{"compound": "amorphous InGaZnO4 cooled from the melt at 270 K/ps", "system": "O atom (bonded to 1 In, 1 Ga and 1 Zn; 2.48 Å from the defect) at an O vacancy holding one H (charge -1; as H on metal; the missing O was bonded to 2 In and 2 Ga; nearest metals Ga at 2.1 Å, In at 2.4 Å, Ga at 2.4 Å, In at 2.8 Å and In at 3.2 Å)", "method": "HSE06 on r2SCAN geometries", "remark": "such values missed their lab check; a learned potential made the glass; it may ionize in a larger cell; metals trap two of the electrons, and in HSE06 such forms are almost never as stable as charge +1; includes a lasting rearrangement of the glass", "NQCC C_Q for ¹⁷O [MHz]": 5.17}